Nb₃WRe (Cmcm, #63); DFT-r2SCAN; main component V_zz of the EFG tensor at W -2.24 ×10²¹ V/m²; W-site field-gradient asymmetry parameter 0.04; main component V_zz of the EFG tensor at Re 0.20 ×10²¹ V/m²; Re-site field-gradient asymmetry parameter 0.21; abs(C_Q) for Re 9.16 MHz; highest ν_NQR(Re) 2.73 MHz
YPu₂F₈ (C2/m, #12); r2SCAN+U; main component V_zz of the EFG tensor at Y -11.4 ×10²¹ V/m²; Y-site field-gradient asymmetry parameter 0.73
Sr₅Bi₃N (I4/mcm, #140); r2SCAN+rVV10; main component V_zz of the EFG tensor at N -0.70 ×10²¹ V/m²; N-site field-gradient asymmetry parameter 0.00; abs(C_Q) for N 0.346 MHz; highest ν_NQR(N) 0.260 MHz
Li₃Y₂ScSe₆ (C2/m, #12); DFT-r2SCAN; main component V_zz of the EFG tensor at Y 0.64 ×10²¹ V/m²; Y-site field-gradient asymmetry parameter 0.20; main component V_zz of the EFG tensor at Sc -0.26 ×10²¹ V/m²; Sc-site field-gradient asymmetry parameter 0.54; abs(C_Q) for Sc 1.40 MHz; highest ν_NQR(Sc) 0.292 MHz
FeRhSn4 (I422); DFT-r2SCAN; main component V_zz of the EFG tensor at Fe 1.51 ×10²¹ V/m²; Fe-site field-gradient asymmetry parameter 0.48; main component V_zz of the EFG tensor at Rh -4.31 ×10²¹ V/m²; Rh-site field-gradient asymmetry parameter 0.47; main component V_zz of the EFG tensor at Sn -10.8 ×10²¹ V/m²; Sn-site field-gradient asymmetry parameter 0.55
AgAsS (Pnma, #62); DFT-r2SCAN; main component V_zz of the EFG tensor at S 16.4 ×10²¹ V/m²; S-site field-gradient asymmetry parameter 0.24; abs(C_Q) for S 27.4 MHz; highest ν_NQR(S) 13.9 MHz
C16H12F3NO4 (P-1); r2SCAN+rVV10; main component V_zz of the EFG tensor at N 2.18 ×10²¹ V/m²; N-site field-gradient asymmetry parameter 0.07; abs(C_Q) for N 1.08 MHz; highest ν_NQR(N) 0.826 MHz
AgCuS (copper silver sulfide) (Cmcm, #63); DFT-r2SCAN; main component V_zz of the EFG tensor at Ag -15.3 ×10²¹ V/m²; Ag-site field-gradient asymmetry parameter 0.19; main component V_zz of the EFG tensor at Cu 11.6 ×10²¹ V/m²; Cu-site field-gradient asymmetry parameter 0.09; abs(C_Q) for Cu 61.5 MHz; highest ν_NQR(Cu) 30.8 MHz
TlMnNpCl₆ (P3̄1c, #163); r2SCAN+U; main component V_zz of the EFG tensor at Tl -1.71 ×10²¹ V/m²; Tl-site field-gradient asymmetry parameter 0.00; main component V_zz of the EFG tensor at Mn -0.096 ×10²¹ V/m²; Mn-site field-gradient asymmetry parameter 0.00; abs(C_Q) for Mn 0.766 MHz; highest ν_NQR(Mn) 0.230 MHz
RbDyO₂ (R3̄m, #166); DFT-r2SCAN; main component V_zz of the EFG tensor at Rb -12.8 ×10²¹ V/m²; Rb-site field-gradient asymmetry parameter 0.00; abs(C_Q) for Rb 41.4 MHz; highest ν_NQR(Rb) 20.7 MHz; main component V_zz of the EFG tensor at O 0.22 ×10²¹ V/m²; O-site field-gradient asymmetry parameter 0.00
Sr₄Rh (Cmce, #64); r2SCAN+rVV10; main component V_zz of the EFG tensor at Rh 2.47 ×10²¹ V/m²; Rh-site field-gradient asymmetry parameter 0.06
NbNi₃Pd₂ (Cmmm, #65); DFT-r2SCAN; main component V_zz of the EFG tensor at Nb -0.90 ×10²¹ V/m²; Nb-site field-gradient asymmetry parameter 0.62; abs(C_Q) for Nb 6.96 MHz; highest ν_NQR(Nb) 1.12 MHz; main component V_zz of the EFG tensor at Pd -5.00 ×10²¹ V/m²; Pd-site field-gradient asymmetry parameter 0.09
Ti₃SnO₇ (P2₁/m, #11); DFT-r2SCAN; main component V_zz of the EFG tensor at Sn -21.7 ×10²¹ V/m²; Sn-site field-gradient asymmetry parameter 0.31
YRuPd₂B (P4/mmm, #123); DFT-r2SCAN; main component V_zz of the EFG tensor at Pd 7.25 ×10²¹ V/m²; Pd-site field-gradient asymmetry parameter 0.80; abs(C_Q) for Pd 116 MHz; highest ν_NQR(Pd) 31.6 MHz; main component V_zz of the EFG tensor at B -0.45 ×10²¹ V/m²; B-site field-gradient asymmetry parameter 0.00
SrMgIn (Pnma); DFT-r2SCAN; main component V_zz of the EFG tensor at Sr 2.58 ×10²¹ V/m²; Sr-site field-gradient asymmetry parameter 0.29; abs(C_Q) for Sr 19.0 MHz; highest ν_NQR(Sr) 3.15 MHz; main component V_zz of the EFG tensor at Mg 0.55 ×10²¹ V/m²; Mg-site field-gradient asymmetry parameter 0.19
Cs₂CeI₄Br₂ (C2/m, #12); r2SCAN+rVV10; main component V_zz of the EFG tensor at I 9.48 ×10²¹ V/m²; I-site field-gradient asymmetry parameter 0.42; abs(C_Q) for I 158 MHz; highest ν_NQR(I) 45.8 MHz; main component V_zz of the EFG tensor at Br 4.75 ×10²¹ V/m²; Br-site field-gradient asymmetry parameter 0.33